DFT results

- reduced-density amorphous InGaZnO4 (ρ = 5.53 g cm⁻³), Zn atom (bonded to 4 O at 1.92 to 2.03 Å) (the lower in coupling of 2 such), defect-free quenched configuration #2: HSE06 on r2SCAN geometries (remark: such values missed their lab check; a learned potential made the glass) ⁶⁷Zn quadrupole coupling constant (C_Q) -16.8 MHz